DFT (r2SCAN) predicts that Cd4Mg2SeTe5 in P3m1 has a calculated bandgap energy of 1.10 eV.
DFT (LDA) predicts that CsK2RbS2 in P4mm has a mean atomic volume of 31.6 A^3/atom.
TASK predicts that GeIn2MgO6 in R-3 (same cell size and shape as MgLa2GeO6) has a calculated bandgap energy of 3.20 eV.
DFT (r2SCAN) gives W3C2 in R-3c (remark: doubtful) a room-temperature resistivity of 85.0 μΩ cm.
DFT (LDA) gives VIr3 in Pm-3m a density of states within about 0.2 eV of the Fermi energy of 0.559 states/eV per atom and an average vF of 4.828 10⁵ m/s.
HISS gives AgInSn in Pmc2_1 a density of states within about 0.4 eV of the Fermi energy of 0.320 states/eV per atom.
DFT (PBEsol) gives Al6Pt in C2/m a room-temperature resistivity of 11.7 μΩ cm.
r²SCAN+D4 gives Ag2AlGaS4 in I-4 (remark: doubtful: it includes the strain energy of another functional's geometry) an enthalpy of formation of -0.83 eV atom⁻¹.